r2SCAN+D4 predicts that AsO2 (space group Pnma) has a shear elastic modulus of 22 GPa and an E-modulus of 56 GPa.
r2SCAN+rVV10 gives Sc10Se19 (space group P42/n) a shear elastic modulus of 43 GPa and an E-modulus of 111 GPa.
r2SCAN+rVV10 predicts that PtSbTe (space group P213) has a shear elastic modulus of 46 GPa and an E-modulus of 120 GPa.
r2SCAN+D4 predicts that MoTe6O6F30 (space group P-1) has a shear elastic modulus of 10 GPa and an E-modulus of 24 GPa.
r2SCAN meta-GGA gives MgRh2Si (space group Fm-3m) a shear elastic modulus of 92 GPa and an E-modulus of 238 GPa.
r2SCAN meta-GGA predicts that Co4Al3Si (space group Im-3m) has a shear elastic modulus of 131 GPa and an E-modulus of 322 GPa.
r2SCAN meta-GGA predicts that Mn5Ga3 (space group P4/mmm) has a shear elastic modulus of 58 GPa and an E-modulus of 138 GPa.
r2SCAN+U predicts that Lu7FeW8O32 (space group P1) has a shear elastic modulus of 66 GPa and an E-modulus of 174 GPa.
r2SCAN meta-GGA gives TlAgTe2 (space group P4/nmm) a shear elastic modulus of 10 GPa and an E-modulus of 28 GPa.
r2SCAN meta-GGA predicts that full-Heusler LiPd2Ge has a shear elastic modulus of 34 GPa and an E-modulus of 93 GPa.
r2SCAN meta-GGA predicts that YTa3O9 (space group P21) has a shear elastic modulus of 89 GPa and an E-modulus of 223 GPa.
r2SCAN meta-GGA predicts that Hf2AlGe3 (space group Amm2) has a shear elastic modulus of 83 GPa and an E-modulus of 203 GPa.
r2SCAN meta-GGA predicts that Heusler Cu2TiAl has a shear elastic modulus of 67 GPa and an E-modulus of 175 GPa.
r2SCAN meta-GGA gives PbAl2S4 (space group Cccm) a shear elastic modulus of 23 GPa and an E-modulus of 58 GPa.
r2SCAN meta-GGA gives ScIrCu (space group Imma) a shear elastic modulus of 63 GPa and an E-modulus of 168 GPa.
r2SCAN meta-GGA gives Ir3Ge7 (space group Im-3m) a shear elastic modulus of 100 GPa and an E-modulus of 250 GPa.
r2SCAN meta-GGA gives Co8Ni3 (space group C2/m) a shear elastic modulus of 99 GPa and an E-modulus of 257 GPa.
r2SCAN+rVV10 predicts that Cu2SnTe3 (space group Imm2) has a shear elastic modulus of 23 GPa and an E-modulus of 61 GPa.
r2SCAN+U predicts that Ba2Ti13O22 (space group Cc) has a shear elastic modulus of 81 GPa and an E-modulus of 207 GPa.
r2SCAN meta-GGA gives Mg2Rh5ZnB2 (space group P4/mbm) a shear elastic modulus of 93 GPa and an E-modulus of 240 GPa.
r2SCAN+U gives Na3TlFe2O6 (space group C2/m) a shear elastic modulus of 61 GPa and an E-modulus of 155 GPa.
r2SCAN meta-GGA predicts that Dy2O2(CO3) (space group Cmcm) has a shear elastic modulus of 60 GPa and an E-modulus of 158 GPa.
r2SCAN+rVV10 gives FeGa15Si8Te8 (space group C2) a shear elastic modulus of 33 GPa and an E-modulus of 82 GPa.
r2SCAN meta-GGA predicts that Dy2ThRu (space group Pnma) has a shear elastic modulus of 30 GPa and an E-modulus of 77 GPa.
r2SCAN+rVV10 predicts that Ba3Hg2O (space group Cmcm) has a shear elastic modulus of 9 GPa and an E-modulus of 25 GPa.
r2SCAN+rVV10 gives xenotime YPO4 (space group I41/amd) a shear elastic modulus of 66 GPa and an E-modulus of 173 GPa.
r2SCAN+rVV10 predicts that KAgZrS3 (space group Cmcm) has a shear elastic modulus of 26 GPa and an E-modulus of 65 GPa.
r2SCAN+rVV10 gives Ti2Ni3Ir3 (space group P4mm) a shear elastic modulus of 142 GPa and an E-modulus of 361 GPa.
r2SCAN+D4 gives Gd2SeBr2 (space group R-3m) a shear elastic modulus of 12 GPa and an E-modulus of 30 GPa.
r2SCAN meta-GGA predicts that SrSeO4 (space group I41/a) has a shear elastic modulus of 35 GPa and an E-modulus of 92 GPa.
r2SCAN+U gives Gd2FeSbO7 (space group Imma) a shear elastic modulus of 98 GPa and an E-modulus of 250 GPa.
r2SCAN meta-GGA predicts that PtTe5 (space group P2/m) has a shear elastic modulus of 23 GPa and an E-modulus of 56 GPa.